Calculated properties

Formula  Symmetry  System  Theory  Remark  Result
gas-phase reaction SiMe3(NEt2) → SiMe2(NEt2) + Me  -  -  PBE0-D3(BJ)  -  r(Si-C), leaving ligand, reactant geometry 1.878 Å; total Mayer-Wiberg bond order to the leaving ligand 0.84; relaxed force constant of the bond that breaks 275 N/m; q_Bader(LG), reactant (LG = leaving group) -0.72 e; vertical electronic dissociation energy (unrelaxed fragments) 416 kJ mol⁻¹
bare Al(110) following sulfur adsorption, 6.7 × 10¹⁴ cm⁻² S added  -  0.90 nm^2 surface supercell  r2SCAN+rVV10  a rebuilt layer, which a real surface needn't reach  ⟨q_Bader⟩, added S, CN_Al = 3 -1.63 e; mean S-Al bond length for added sulfur bonded to 3 Al 2.343 Å
amorphous Si₃N₄ surface with 4.3 NH₂ nm⁻² and 4.3 NH nm⁻²  -  reaction [C4H10O3Si]H* + RuO4 → [C4H10O3Si]ORuO2(OH)* at a full inhibitor layer of butyltrihydroxysilane (bound by Si(nBu)(OH)3 + NH2* → SiC4H11O3* + NH3; 3.4 per nm²), cell footprint 1.16 nm², gas pressure set to 10 Pa  transition-state theory on optB88-vdW//r2SCAN+rVV10  not checked against measurements; its edge-sharing tetrahedra may be unusually reactive; one patch of a glass that a learned potential made; the slab has a lower form; with estimated vibrations  log10 of the net rate per site in s⁻¹ at 150 °C, ignoring competing reactions -3.7; log10 of the net rate per site in s⁻¹ at 250 °C, ignoring competing reactions -2.9; log10 of the net rate per site in s⁻¹ at 350 °C, ignoring competing reactions -3.2
V  No. 229  carbon in an interstitial position (Cᵢ), P_CH₄ = P_H₂ = 1 bar, solid solution only, compounds not considered  RPBE on rescaled r2SCAN geometries  the same calculation in r2SCAN missed its lab check on heats of solution; run without spin, though r2SCAN would give the crystal moments; beyond the dilute limit, so only a formal value  log₁₀ c_eq (dissolved C atoms per host atom, T = 100 °C) 4.9; log₁₀ c_eq (dissolved C atoms per host atom, T = 400 °C) 5.2; log₁₀ c_eq (dissolved C atoms per host atom, T = 800 °C) 5.6
Si(111), with one CH3 on each top Si atom  -  etch step (*Si)3Si(CH3) + HF(g) → (*Si)2SiF(CH3) + *SiH (HF breaking the Si-Si back bond), 1.15 nm² cell  transition-state theory on r2SCAN+rVV10  this method missed its lab check on barriers; a lower path may exist  log10 of the forward rate per vacant site (s⁻¹) from the gas at a reactant partial pressure of 1 Torr and 25 °C -32.8; log10 of the forward rate per vacant site (s⁻¹) from the gas at a reactant partial pressure of 1 Torr and 250 °C -17.6; log10 of the forward rate per vacant site (s⁻¹) from the gas at a reactant partial pressure of 1 Torr and 600 °C -9.3; log₁₀ of the surface reaction rate constant k (s⁻¹) from the adsorbed state at 25 °C -26.4
amorphous-phase InGaZnO₄  -  In atom (bonded to 4 O and 1 H; to 5 O without the defect; 2.00 Å from the defect) at an O vacancy holding one H (charge +1; as H on metal; the missing O was bonded to 2 In and 1 Zn; nearest metals In at 2.0 Å, In at 2.2 Å, Zn at 2.6 Å, Ga at 3.4 Å and Ga at 3.6 Å)  r2SCAN  not checked against measurements; a learned potential made the glass; includes a lasting rearrangement of the glass; without the cell's charged background, about 0.2 eV higher per unit of positive charge; with the core hole its sign may differ  initial-state In 1s core-level binding energy shift relative to the In average in the defect-free film 0.34 eV; defect-induced initial-state shift in the In 1s binding energy of the same atom 0.57 eV
4H-SiC  No. 186  defect pair of a missing carbon atom and a magnesium dopant on a silicon site (v(C)–Mg(Si)), at the h site of C and the k site of Si, spin moment 0 μB in charge state 0 and 1 μB in charge state -1  HSE06 + one-dimensional multiphonon theory  such values missed their lab check badly, and real capture can be far faster  direct NMP electron capture cross section, 300 K, charge state 0 1.7e-15 cm²; direct NMP electron capture cross section, 150 K, charge state 0 1.7e-15 cm²; direct NMP electron capture cross section, 450 K, charge state 0 2e-15 cm²; direct multiphonon electron capture coefficient at room temperature for the defect in charge state 0 3.3e-08 cm³/s; activation energy of the electron capture cross-section near 300 K, charge state 0 0.01 eV
low-quartz SiO₂(0001), initially bare with surface Si-O-Si linkages, after 4.9 O per square nanometer are each substituted with 2 F  -  1.44 nm^2 surface supercell  rev-vdW-DF2//r2SCAN+rVV10  a rebuilt layer, which a real surface needn't reach  modification-induced vacuum level shift, measured against the potential deep inside the slab 0.54 eV
5-coordinate surface site on α-AlF₃(01-12)  -  reaction Al* + 3 F* + 2 CH3CN(g) → Al vacancy + AlF3(CH3CN)2(g) at a top Al atom (originally bonded to 5 F), 1.92 nm^2 surface supercell  r2SCAN+rVV10  not checked against measurements  overall reaction energy per atom removed 3.73 eV
Mo/o-Hf₀.₅Zr₀.₅O₂/Mo stack in short circuit ((001)-oriented Pca2_1 film, (110)-oriented metal)  -  monodomain layer 8 cation planes thick, ordered cation sublattice, abrupt junctions, bcc Mo strained to be commensurate with the layer, P measured from cubic fluorite, H-rich upper interface (1/2 extra per outermost cation), polarized away from it  PBEsol on r2SCAN+rVV10 geometries  not checked against measurements  n-type Schottky barrier shift at the top interface with respect to the stoichiometric case -0.05 eV
clean ruthenium (0001) surface  -  reaction Ru(tmm)(CO)3 → Ru(tmm)(CO)2* + CO* (Ru(tmm)(CO)3 = tricarbonyl(trimethylenemethane)ruthenium) at a full inhibitor layer of hexanethiol (bound by HexSH → C6H13S* + ½ H2; 5.7 per nm²), less one molecule per cell,, simulation cell cross-section 1.57 nm²  r2SCAN+rVV10  not checked against measurements; the inhibitors move aside, over an unknown barrier  adsorbed-product state energy with respect to the isolated reactants -1.12 eV
substitutional Al_N in the TiN(001)-electrode/a-Al₂O₃/TiN(001)-electrode stack  -  1.8 Å from the terminating plane of the electrode at interface 1, local bonding 1 Al + 5 Ti, density per area 8.6×10¹³ cm⁻²  PBEsol  one site in one model; the defect moves or rebonds away from this site  Bader charge of the Al atom 1.38 e
potassium–rubidium neutral-atom pair in isolation  -  energetically most favorable electronic state identified  scalar-relativistic r2SCAN  -  E_HOMO at R = 1.2 Å -2.93 eV; E_HOMO at R = 1.3 Å -3.26 eV; E_HOMO at R = 1.4 Å -3.14 eV; E_HOMO at R = 1.5 Å -2.99 eV; E_HOMO at R = 1.6 Å -2.91 eV; E_HOMO at R = 1.8 Å -2.83 eV
N on O's site in a stack of monoclinic HfO2(010) between Mo(110) electrodes  -  1.4 Å from the electrode's outer plane at interface 1, at a site bonded to 2 Hf + 2 Mo, 9.4×10¹³ per cm²  LAK  one site in one model  number of electrons transferred from the defect to the electrode (Bader) -0.28; Bader charge of the N atom -1.67 e
splitting of surface-bound HBr into bromine and hydrogen adatoms on the (110) face of molybdenum precovered with 8.0 nitrogen atoms per square nanometer  -  cell cross-section 1.12 nm^2  rev-vdW-DF2  this method missed its lab check on clean surfaces' barriers; the layer rearranges into a higher form than its reference, and a lower one may exist; the barrier may be far too high, as the top wasn't joined to the reactant; no saddle, as the path falls straight to the products  barrier along the proposed path, relative to the adsorbed reactant 0.52 eV; peak energy of the proposed pathway relative to the adsorbed products at infinite separation 1.81 eV
Ir1 Si1  No. 62  nitrogen in an interstitial position (Nᵢ), most stable position, N coordination: 1 Si + 3 Ir, N precursor: NH₃, by-product: H₂  r2SCAN  not checked against measurements  solution energy without ZPE correction 2.75 eV; heat of solution with zero-point correction 2.35 eV
phosphorus–sulfur neutral-atom pair in isolation  -  energetically most favorable electronic state identified  scalar-relativistic r2SCAN  -  E_HOMO at R = 0.125 Å -2.89 eV; E_HOMO at R = 0.15 Å -2.69 eV; E_HOMO at R = 0.2 Å -2.10 eV; E_HOMO at R = 0.25 Å -5.67 eV; E_HOMO at R = 0.3 Å -7.59 eV; E_HOMO at R = 0.35 Å -8.10 eV
(NH₂ + H)/AlN(10-10) (one Al-NH₂ bond per top Al, one N-H bond per top N)  -  surface N atom (bonded to 3 Al, and to Al of the adsorbate; 1.7 Å below the adsorbate-free surface's top heavy atom) beside the adsorbed product of the step N-H* + AlCl3 → N-AlCl2* + HCl, coverage 1.08 × 10¹⁴ cm⁻²  PBEsol ΔSCF on r2SCAN+rVV10 geometries  its lab check passed, but had no case like this; the product may have lower forms  BE(N 1s) relative to E_vac of the surface prior to adsorption (single-line experimental calibration) 401.27 eV; N 1s core-level shift with respect to the substrate line 0.33 eV
the gas-phase dissociation AlMe(vinyl)⁺ → Al(vinyl)⁺ + CH3  -  -  ωB97M-V//ωB97X-D3(BJ)  not checked against measurements  dissociation energy at 0 K 3.50 eV
Mg/Ta co-doped rocksalt AlN with 8.33% Mg and 4.17% Ta on the cation sites  -  stress-free, Al₄₂Mg₄Ta₂N₄₈ SQS supercell, one configuration  r2SCAN+rVV10  -  N effective coordination number 5.9; average length of bonds to N 2.035 Å
splitting of Zn(OH)(H₂O)₂-OSn(OH)₃ at the Zn-O linkage by aqueous HF etchant (cluster model for IGZO, ITO and other In, Ga, Zn or Sn oxides)  -  extra explicit waters: 3, etchant: 1 M, path: new group binds to the metal first  r2SCAN-D4/SMD//B3LYP-D4  this method missed its lab check; includes the metal's uptake of water; the metal may hold too few waters; forms with a further bridge, which can be much lower, were left out  G_rel of the reactant complex (RC) at 25 °C, with the infinitely separated reactants set to zero -99.9 kJ mol⁻¹; activation free energy from the separated reactants to the first transition state (Zn–F bond formation) at 25 °C -83.8 kJ mol⁻¹; ΔG(INT) relative to isolated reactants (bond unbroken, new metal-bound group other than H₂O, T = 25 °C) -112.3 kJ mol⁻¹; Gibbs energy at 25 °C of the second transition state, where the zinc–oxygen bond breaks, referenced to infinitely separated reactants -68.8 kJ mol⁻¹; Gibbs free energy of the product complex relative to the separated reactants at 25 °C -89.9 kJ mol⁻¹
the reaction Ru(Me-amd)2(CO)2(g) + SiH3N(CH3)2(g) → RuSi(s) + 2 CH3NCCH2(g) + CH3NCH2(g) + 2 HCN(g) + 2 CO(g) + 5 H2(g)  -  Me-amd: N,N'-dimethylacetamidinate  CCSD(T) with measured sublimation enthalpies and rev-vdW-DF2's formation energy of the solid  -  reaction enthalpy at 298 K 6.97 eV
gas-phase DEA reaction SeO₂Cl₂ + e⁻ → SeOCl₂ + O⁻  -  -  PBE0-D3(BJ)//ωB97X-D3(BJ)  not checked against measurements  thermodynamic threshold (T = 0 K) 0.79 eV
a-GaZnO (Ga:Zn = 1:5)  -  O atom (of a hydroxyl; neighbours Zn at 1.92 Å (which has 4 O), Zn at 2.03 Å (4 O), Zn at 2.14 Å (4 O); H at 0.993 Å; 0.99 Å from the defect) at interstitial H (charge -1; as a hydroxyl; nearest metals Zn at 2.4 Å, Zn at 2.4 Å, Zn at 2.6 Å, Zn at 2.6 Å and Zn at 2.7 Å)  r2SCAN  such values missed their lab check; a learned potential made the glass; metals trap two of the electrons, and in HSE06 such forms are almost never as stable as charge +1; includes a lasting rearrangement of the glass  ¹⁷O quadrupolar coupling constant C_Q -4.99 MHz; quadrupole asymmetry parameter η 0.75
the gas-phase reaction Ti(NMe2)3(NEt2) → Ti(NMe2)2(NEt2) + NMe2  -  -  ωB97M(2)//PBE0-D3(BJ)  not checked against measurements  BDE_298 342.8 kJ mol⁻¹
pristine α-Al₂O₃(0001)  -  ordered monolayer of the thiol C6H6S (R-SH → RS* + H*, R = phenyl, H* on a surface anion), 2.56 molecules/nm², 1 per cell  r2SCAN+rVV10 on rev-vdW-DF2 geometries  not checked against measurements  per-molecule reaction energy ΔE_r (from the uncoated surface and gaseous reactant, ΔE_r < 0 favorable) -2.34 eV
aniline adsorbed on aminated monoclinic HfO2(001), with 3.8 bridging NH2 and 3.8 bridging OH per nm²  -  coverage 0.95 per nm², intact  RPBE-D3//r2SCAN+rVV10  not checked against measurements; the surface is metastable, as it has a lower form  binding energy to the surface (negative if bound) -0.88 eV
bare Cu(100) substrate  -  ordered monolayer of the carboxylic acid C7H6O2 (R-COOH → RCOO* + ½ H2, R = phenyl), 3.94 molecules/nm², 2 per cell  optB88-vdW on rev-vdW-DF2 geometries  this kind of calculation missed its lab check; such changes were mostly too negative; noisy by about 0.05 eV  WF shift vs. uncoated substrate -1.07 eV
F⁺ fragment ion production via e⁻ + GeF(OH)₃ → Ge(OH)₃ + F⁺ + 2e⁻ in the gas phase  -  -  B2GP-PLYP-D3(BJ)//ωB97X-D3(BJ)  not checked against measurements  thermodynamic threshold (T = 0 K) 22.85 eV
adsorbate-free Co(0001)  -  surface Co atom (bonded to 9 Co, and to N of the adsorbate; 0.2 Å above the adsorbate-free surface's top heavy atom; one of 2 alike) beside intact adsorbed SiMe2(NMe2)2, coverage 1.19 × 10¹⁴ cm⁻²  PBEsol ΔSCF on r2SCAN+rVV10 geometries  its lab check passed, but had no case like this; about the mean of a spin-split line  Co 2p3/2 core-level shift with respect to the substrate line -0.16 eV
bare TiN (100) substrate  -  N atom (bonded to C and N, and to Ti of the surface) of intact adsorbed 1,2,4-triazole, coverage 0.86 × 10¹⁴ cm⁻²  PBEsol ΔSCF on r2SCAN+rVV10 geometries  its lab check passed, but had no case like this  binding energy E_b of the nitrogen 1s level with respect to the Fermi energy after calibration to one experimental line 400.48 eV; N 1s core-level shift with respect to the substrate line 3.05 eV
the gas-phase reaction ZnMe(OSiH3) → Zn(OSiH3) + Me  -  -  a collision-limit estimate on PBE0-D3(BJ)  not checked against measurements  log10 of the upper limit to the high-pressure-limit rate constant (s⁻¹) at 200 °C -16.8; log10 of the upper limit to the high-pressure-limit rate constant (s⁻¹) at 300 °C -10.8; log10 of the upper limit to the high-pressure-limit rate constant (s⁻¹) at 400 °C -6.6